{"compound": "ZnCd3Br8", "system": "freestanding sheet, keeping the Cd3ZnCl8 lattice", "method": "RPBE", "remark": "doubtful", "electron effective mass m* [m0]": 0.44}
{"compound": "Ga5InN6", "space_group": "Cm, #8", "system": "+1% axial strain in the [001] direction", "method": "DFT-r2SCAN", "electron effective mass m* [m0]": 0.15}
{"compound": "Al4AsPSb2", "space_group": "Pm, #6", "method": "PBE+D3", "electron effective mass m* [m0]": 0.33}
{"compound": "Na3BN2", "space_group": "P2_1/c, #14", "system": "+1.6% (100) biaxial strain, out-of-plane dimension fixed", "method": "rev-vdW-DF2", "electron effective mass m* [m0]": 0.45}
{"compound": "PtS2", "system": "sheet", "method": "GFN1-xTB (tight binding)", "electron effective mass m* [m0]": 0.73}
{"compound": "Sc2SeTe2", "space_group": "R3m, #160", "method": "PBE+D3(BJ)", "electron effective mass m* [m0]": 0.46}
{"compound": "AlB6N7", "space_group": "Fmm2, #42", "method": "PBE+D3(BJ)", "electron effective mass m* [m0]": 0.55}
{"compound": "Be2Cd4S3Se3", "space_group": "P3m1, #156", "method": "rSCAN", "electron effective mass m* [m0]": 0.19}
{"compound": "GaInCu2O4", "space_group": "C2/m, #12", "system": "under an applied pressure of 2.5 GPa", "method": "DFT-r2SCAN", "electron effective mass m* [m0]": 0.48}
{"compound": "Al2TeSe", "system": "sheet", "method": "DFT (LDA)", "electron effective mass m* [m0]": 0.39}
{"compound": "Pb4Se3S", "space_group": "Pm-3m, #221", "method": "DFT-PBE", "electron effective mass m* [m0]": 0.17}
{"compound": "Cu4ClI3", "space_group": "Cm", "system": "+5.4% shear strain between [001] and [010]", "method": "DFT-PBEsol", "electron effective mass m* [m0]": 0.18}